Compound  System  Theory  Remark  Initial-state Zn 1s binding energy relative to the average for zinc in the defect-free film [eV]  Initial-state zinc 1s core-electron binding energy minus that of the same atom without the defect [eV]
a-InZnO (In:Zn = 1:3)  Zn atom (bonded to 4 O; 2.71 Å from the defect) at an O vacancy (charge +2; the missing O was bonded to 1 In and 3 Zn; nearest metals Zn at 2.3 Å, In at 2.3 Å, Zn at 2.6 Å, Zn at 2.7 Å and Zn at 2.7 Å)  r²SCAN  not checked against measurements; a learned potential made the glass; without the cell's charged background, about 0.2 eV higher per unit of positive charge; with the core hole its sign may differ  0.15  0.30
a-GaZnO (Ga:Zn = 1:5)  Zn atom (bonded to 4 O; 3.88 Å from the defect) at an O vacancy holding one H (charge -1; as H on metal; the missing O was bonded to 1 Ga and 3 Zn; nearest metals Ga at 1.6 Å, Zn at 1.8 Å, Zn at 2.1 Å, Zn at 2.7 Å and Ga at 3.2 Å)  r²SCAN  not checked against measurements; a learned potential made the glass; metals trap two of the electrons, and in HSE06 such forms are almost never as stable as charge +1; without the cell's charged background, about 0.2 eV higher per unit of positive charge; with the core hole its sign may differ  0.10  -0.14